Task: estimate the RPBE on rescaled rev-vdW-DF2 geometries result for Mg in place of one Mo atom 4.6 Å below the Si-terminated hexagonal MoSi2(10-11) surface (remark: the same calculation in rev-vdW-DF2 missed its lab check on pure metals).
Answer: substitution energy (Mg taken from solid Mg, Mo returned to solid Mo) 2.65 eV

Q: What does harmonic transition-state theory on r2SCAN+rVV10//rev-vdW-DF2 give for the reaction MoO2(acac)2* → MoO(acac)2* + O* on Mo(110) precovered with 5.7 CH3 per nm² (1.75 nm² cell, acac: acetylacetonate) (remark: the same calculation in rev-vdW-DF2 missed its lab check on clean surfaces' barriers; no saddle, and the path may rise further; may be too fast, as any rise to the separated fragments isn't counted)?
A: The log10 of the forward rate constant in s⁻¹ (200 °C) is 9.9, the log10 of the forward rate constant in s⁻¹ (300 °C) is 10.3, the log10 of the forward rate constant in s⁻¹ (400 °C) is 10.7 and the log10 of the reaction probability per collision from the gas (300 °C, if the layer doesn't block it) is 0.0.

Q: What does LAK on r2SCAN geometries give for an O atom (bonded to 2 In and 2 Zn; 2.90 Å from the defect) at an O vacancy (charge 0; the missing O was bonded to 3 In and 1 Zn; nearest metals Zn at 1.6 Å, In at 2.0 Å, In at 2.0 Å, In at 2.9 Å and In at 3.1 Å) in amorphous In-Zn-O with In:Zn = 1:1 (remark: such values missed their lab check; a learned potential made the glass)?
A: The quadrupole coupling C_Q of ¹⁷O is 2.06 MHz.

Task: estimate the HSE06 on r2SCAN geometries result for Ti-doped InGaZnO4 (R3m, 11.1% of Zn sites substituted, 1.4×10²¹ cm⁻³) (Ga/Zn layer-ordered crystal, periodic neutral dopants, pristine r2SCAN cell, no SOC) (remark: not checked against measurements; unreliable, as the coarse k-mesh may polarize the carriers falsely).
Answer: spin splitting of the valence band edge (minority minus majority) 0.002 eV and spin splitting of the conduction band edge (minority minus majority) 0.008 eV

Task: estimate the LAK on r2SCAN geometries result for an H atom (neighbours Zn at 1.68 Å (which has 3 O), Zn at 1.72 Å (3 O); nearest O at 2.60 and 2.82 Å) at an O vacancy holding one H (charge 0; as H on metal; the missing O was bonded to 1 Ga and 3 Zn; nearest metals Zn at 1.9 Å, Zn at 2.1 Å, Ga at 2.1 Å, Zn at 3.0 Å and Ga at 3.3 Å) in amorphous Ga-Zn-O with Ga:Zn = 1:1 (remark: a learned potential made the glass; the structure isn't a minimum in HSE06; it may ionize in a larger cell; this form is never the stable one in HSE06).
Answer: net s spin on the atom (in its PAW sphere) 0.003 electrons

Q: What does rev-vdW-DF2 give for the reaction Ru(PhEt)(chd)* → Ru(PhEt)* + chd* on Ru(10-15) precovered with 1.2 PhEt per nm² (1.69 nm² cell, PhEt: ethylbenzene, chd: 1,3-cyclohexadiene) (remark: this method missed its lab check on clean surfaces' barriers; an adsorbate's ring lies on the surface, and has nearly left its metal; close to its periodic image, so may depend on the cell's size)?
A: The activation barrier from the adsorbed reactant is 0.49 eV.

Q: What does r2SCAN ΔSCF on r2SCAN+rVV10 geometries give for a surface O atom (bonded to 2 Zn, and to Mo of the adsorbate; level with the adsorbate-free surface's top heavy atom) beside intact adsorbed MoF6 on bare wurtzite ZnO(10-10) surface (adsorbed at an areal density of 0.75/nm²) (remark: its lab check passed, but had no case like this; at best metastable, as a reacted form is lower; a bond of the surface opens; less sure, as electrons probably drifted into a level that the hole pulls down)?
A: The core-level O 1s binding energy (from the vacuum level of the adsorbate-free surface, calibrated to one measured line) is 536.68 eV, the core-level O 1s binding-energy shift (relative to the substrate's own line) is 1.21 eV and the final-state (screening) part of the O 1s shift (relative to the substrate's own line) is -0.17 eV.

Q: What does rev-vdW-DF2//r2SCAN+rVV10 give for the reaction (O)2BCl* + H2O → (O)2B(OH)* + HCl (co-reactant's ligand exchange; following O-H* + BCl3 → O-BCl2* + HCl and then O-H* + O-BCl2* → (O)2BCl* + HCl; the grafted B is bonded to two O of the surface) on a-SiO2 surface with an areal OH density of 4.1 × 10¹⁴ cm⁻² (calculated in a cell of 1.45 square nanometers) (remark: not checked against measurements; one patch of a glass that a learned potential made)?
A: The adsorption energy before reaction (negative if bound) is -0.43 eV, the reaction energy (from the separated reactants to the separated products) is -0.40 eV, the reaction energy (from the separated reactants to the separated products, at the best site found) is -0.72 eV, the reaction energy (from the separated reactants to the adsorbed products, before desorption) is -0.69 eV and the desorption energy of the gaseous product is 0.30 eV.

Q: What does GGA-PBEsol give for polar orthorhombic (Pca21) ZrO2 with Ca on 6.25% of the cation sites and Nb on 12.5% of the cation sites (stress-free, Zr26Nb4Ca2O64 SQS supercell, one configuration) (remark: not checked against measurements)?
A: The lattice constant a is 5.254 Å, the lattice constant b is 5.042 Å and the lattice constant c is 5.084 Å.

Q: What does r2SCAN meta-GGA give for cleavage through a sheet of interstitial H in the (110) plane of GaAs (F-43m) (4.4 H per nm² or 1 per primitive cell of the plane, neutral cell, cut between atomic planes 2.00 Å apart, with Ga and As outermost on both sides, with H in the crystal before cleaving) (remark: the guests' form in the crystal is probably only metastable)?
A: The Bader charge of H is -0.22 e, the shortest H-As distance is 1.704 Å and the expansion normal to the sheet is 0.52 Å.

Q: What does ωB97X-D3(BJ) give for the YCl3 + HCOOH → Y(HCOO)Cl2 + HCl TS (protolysis, gas phase) (on the singlet potential energy surface)?
A: The Y-Cl distance (breaking bond) is 2.70 Å, the Y-Cl Mayer bond order (breaking bond) is 0.47, the H-O distance (breaking bond) is 1.44 Å, the H-O Mayer bond order (breaking bond) is 0.17, the Y-O distance (forming bond) is 2.25 Å and the Y-O Mayer bond order (forming bond) is 0.72.

Task: estimate the r2SCAN meta-GGA result for interstitial Ba in amorphous La2O3 (charge state +2, EF at midgap, averaged over the lowest-energy site of each cell) (remark: not checked against measurements; a learned potential made the glass; the glass settled further in some cells).
Answer: solution energy (against bulk Ba) -2.67 eV and solution energy (against a free Ba atom) -4.68 eV

Q: What does r2SCAN+rVV10 give for the reaction HfI* + F* + HI(g) → HfI2* + HF(g) at a top Hf atom (originally bonded to 6 F) on amorphous HfOF2 (1.39 nm² cell) (remark: not checked against measurements; a state may be metastable; one site of one small amorphous model)?
A: The reaction energy of the ligand's uptake is 0.41 eV.

Task: estimate the HISS result for Mg on Al's site near the interface of amorphous Al2O3 on amorphous InGa3Zn2O8 (0.0 Å into the amorphous InGa3Zn2O8 from interface 1, at a site bonded to 5 O, Fermi level at the VBM of amorphous InGa3Zn2O8, against hcp Mg and fcc Al) (remark: one site in one model; a hybrid's energy for a metal is a doubtful reference; not checked against measurements).
Answer: formation energy (charge +1) 2.65 eV, formation energy (charge 0) 4.40 eV and formation energy (charge -1) 5.56 eV

Q: What does r2SCAN+rVV10//rev-vdW-DF2 give for the reaction Ir(C2H4)2(Cp)* → Ir(C2H4)2* + (Cp)* on Ir(211) precovered with 7.7 NH per nm² (1.82 nm² of surface per periodic cell) (remark: the same calculation in rev-vdW-DF2 missed its lab check on clean surfaces' barriers; an adsorbate's ring lies on the surface, and has nearly left its metal)?
A: The activation barrier from the adsorbed reactant is 0.19 eV.

Q: What does RPBE give for Re4 cluster on Cu(100) (most stable structure located, not reacted with the substrate) (remark: the same calculation in r2SCAN+rVV10 missed its lab check)?
A: The binding energy per atom against isolated adatoms (positive if bound) is 2.28 eV, the energy to detach one atom as an isolated adatom is 4.24 eV, the energy per atom relative to the bulk metal is 2.08 eV, the binding energy per atom against free atoms (positive if bound) is 4.96 eV and the energy to split into adsorbed clusters of 2 and 2 atoms is 3.73 eV.

Q: What does RPBE on r2SCAN geometries give for Ti migration by the vacancy mechanism in NbN (P-6m2) (on Nb's site, paired with a vacancy of Nb, rich limits set by the pure elements or spontaneous vacancies, ignoring other compounds) (remark: the same calculation in r2SCAN missed its lab check; diffusion in real samples may be far faster)?
A: The activation energy of diffusion with equilibrium vacancies (Nb-rich) is 5.71 eV and the activation energy of diffusion with equilibrium vacancies (N-rich) is 3.80 eV.

Q: What does HSE06 hybrid DFT give for a nearest-neighbor Cd_Ga–Cd_Ga pair in GaN (gallium nitride) (charge +1, spin 3/2, about C1 symmetry, nucleus: Cd with 4 N at 2.11 to 2.19 Å, part of the defect, 2.14 Å from the atom with the most spin) (remark: the isotropic part lacks core polarization)?
A: The principal ¹¹¹Cd hyperfine value (smallest in size) is 258 MHz, the principal ¹¹¹Cd hyperfine value (middle in size) is 276 MHz and the principal ¹¹¹Cd hyperfine value (largest in size) is 299 MHz.

Task: estimate the r2SCAN meta-GGA result for the point defect Pd_Pb in Pb2ZrTiO6 (lead zirconium titanium oxide) (No. 160) (Wyckoff 3a site, 9-fold coordinated by O, mean neighbour distance 2.77 Å).
Answer: distance from the Pd atom to its nearest neighbour, O (charge -2) 2.08 Å and displacement of the Pd atom from the lattice site (charge -2) 1.43 Å

Task: estimate the PBEsol (partly with r2SCAN force constants) + T-matrix and Boltzmann transport result for the point defect Al_i in BN (No. 216) (net charge +1 per defect, number density 1 x 10^20/cm^3, scattering by free charge carriers excluded) (remark: the same calculation in r2SCAN missed its lab check on dopants that give free carriers; the defect's scattering is probably a little low; from a small supercell, whose images affect the defect strongly).
Answer: lattice thermal conductivity at 200 K 309 W/(m K), lattice thermal conductivity at 400 K 205 W/(m K) and lattice thermal conductivity at 600 K 187 W/(m K)

Task: estimate the r2SCAN meta-GGA result for a nearest-neighbor H_i–Ga_Al pair in θ-Al2O3 (No. 12) (charge -1, C1 symmetry, local vibrational mode: the 2nd highest of 3).
Answer: isotope shift of the harmonic wavenumber (D in place of the defect's H) -512.3 cm-1 and harmonic H/D wavenumber ratio (D in place of the defect's H) 1.393

Task: estimate the HSE06 ΔSCF on r2SCAN+rVV10 geometries result for a C atom (in C8H24HfN4; bonded to 3 H and N; C-N 1.45 Å; one of 6 alike) of reacted Hf(NMe2)4 (turned into C8H24ClHfN4 (with Cl from the slab, on Ge)) on Ge(100)-(2×1), with one Cl on each dimer atom (coverage 0.78 per nm²) (remark: not checked against measurements; other products may be lower).
Answer: core-level C 1s binding-energy shift (relative to C bonded to 3 H and N in gaseous Hf(NMe2)4, a mean over 8 such atoms) -0.20 eV

Q: What does TASK give for O vacancy with 2 added H atoms near the amorphous SiO2/amorphous InGaZnO4 interface (2.2 Å into the a-InGaZnO4 from interface 2) (remark: one site in one model; a metastable level in HSE06; the glass itself may hold the carrier; the passivant doesn't stay bonded at the defect; includes a wider rearrangement of the stack; an unsure charge correction; the same calculation in HSE06 missed its lab check)?
A: The transition level above valence band of amorphous InGaZnO4 (+3/+2) is 0.98 eV.

Task: estimate the HSE06 ΔSCF result for an O atom (bonded to 2 Si at 1.63 to 1.64 Å with an angle of 149°; 1.6 Å from the defect's centre; 0.7 Å into the Si from the interface) at a Si dangling bond (backed by two Si and one O) (charge 0; spin moment 1 μB; 1.3 Å into the Si from the interface) in a stack of SiO2/Si(001) stack (remark: atoms' shifts narrowly missed their lab check; one small model of the interface; the mean of any spin-split line).
Answer: core-level O 1s binding-energy shift (relative to the same atom without the defect) -0.08 eV

Task: estimate the optB88-vdW//rev-vdW-DF2 result for the reaction Mo((CH3)3CNH)((CH3)3CN)N* + H* → Mo((CH3)3CN)N* + (CH3)3CNH2* on Mo/N-terminated β-Mo2N(001) (remark: this method puts whole depositions too far uphill; the program warned about an electronic state).
Answer: reaction energy (each species adsorbed separately) 0.81 eV

Task: estimate the RPBE//rev-vdW-DF2 result for Si2Cl6(ads) on CoSi2(111) (Si-term., 5.4 CH2CHCH2/nm² preadsorbed) (1.12 nm² of surface per periodic cell) (remark: the same calculation in rev-vdW-DF2 missed its lab check on clean surfaces; the surface itself rearranges).
Answer: adsorption energy (negative if bound) 0.44 eV and change in adsorption energy from the clean surface (positive if weaker) 0.06 eV

Task: estimate the r2SCAN meta-GGA result for polar orthorhombic (Pca21) ZrO2 with Nd on 6.25% of the cation sites and compensating vacancies on 1.56% of the O sites (Zr30Nd2O63 SQS (one configuration), (001) film, in-plane strain 0% biaxial, single domain, long axis labelled 1, polarization axis labelled 3 with its sense taken from the fluorite parent) (remark: not checked against measurements).
Answer: piezoelectric constant d33,f of a clamped film (along its normal) -4.26 pm/V

Q: What does r2SCAN with half a core hole give for an O atom (neighbours Zn at 1.90 Å (which has 3 O), In at 2.11 Å (5 O), In at 2.14 Å (6 O), In at 2.46 Å (6 O); 2.28 Å from the defect) at an O vacancy (charge +2; the missing O was bonded to 2 In and 1 Zn; nearest metals In at 2.3 Å, Zn at 2.4 Å, In at 2.6 Å, Zn at 2.9 Å and In at 3.1 Å) in amorphous phase of In-Ga-Zn-O with 4:1:1 cation stoichiometry (remark: such values missed their lab check; a learned potential made the glass)?
A: The shift of the onset of the O K-edge absorption (relative to the same atom without the defect) is 0.10 eV and the shift of the centroid of the O K-edge absorption (relative to the same atom without the defect) is -0.29 eV.

Task: estimate the r2SCAN meta-GGA result for Na diffusion via vacancies in Mo3Si (molybdenum silicide) (No. 223) (occupying the Mo lattice site, associated with a missing Mo atom) (remark: not checked against measurements).
Answer: solute-vacancy binding energy (positive if they attract) 1.04 eV

Task: estimate the r2SCAN meta-GGA result for an O atom (bonded to 2 In and 1 Ga; 2.48 Å from the defect) at interstitial H (charge -1; as a hydroxyl; nearest metals In at 2.4 Å, In at 2.5 Å, In at 2.5 Å, In at 2.9 Å and Ga at 3.2 Å) in amorphous In-Ga-O with In:Ga = 2:1 (remark: such values missed their lab check; a learned potential made the glass; it may ionize in a larger cell; metals trap two of the electrons, and in HSE06 such forms are almost never as stable as charge +1; includes a lasting rearrangement of the glass).
Answer: quadrupole coupling C_Q of ¹⁷O 5.69 MHz and field-gradient asymmetry η 0.75

Q: What does HSE06 hybrid DFT give for polar orthorhombic (Pca21) ZrO2 with Ca on 6.25% of the cation sites and Mo on 6.25% of the cation sites (mechanically free, single Zr28Ca2Mo2O64 SQS, monodomain, long axis as 1, polarization as 3, sign of P taken from the fluorite reference) (remark: not checked against measurements)?
A: The piezoelectric constant e33 is -2.25 C/m², the piezoelectric constant e31 is -3.40 C/m², the piezoelectric constant e32 is -2.75 C/m², the piezoelectric constant e15 is -0.47 C/m² and the piezoelectric constant e24 is 0.61 C/m².

Task: estimate the HSE06 on r2SCAN geometries result for an O atom (bonded to 1 In, 1 Ga and 2 Zn; 3.35 Å from the defect) at interstitial H (charge -1; as a hydroxyl; nearest metals Zn at 2.4 Å, Ga at 2.4 Å, Ga at 2.5 Å, Ga at 2.7 Å and In at 2.9 Å) in amorphous phase of In-Ga-Zn-O with 3:2:1 cation stoichiometry (remark: such values missed their lab check; a learned potential made the glass; metals trap two of the electrons, and in HSE06 such forms are almost never as stable as charge +1; includes a lasting rearrangement of the glass).
Answer: quadrupole coupling C_Q of ¹⁷O 3.01 MHz